{"formula": "ordered CoPdSi0.5Ge0.5", "sg": "Pm", "xc": "DFT (PBE)", "mean distance from the Pd site to its 13 nearest neighbours [Å]": 2.774}
{"formula": "Pd2GeSi", "sg": "P21", "xc": "DFT (PBEsol)", "mean distance from the Pd site to its 13 nearest neighbours [Å]": 2.846}